Calculations on rhombohedral LaKS2 (11-20) (R-3m) (film thickness 6.4 Å) with HSE12s yield an electron affinity χ of 1.98 eV.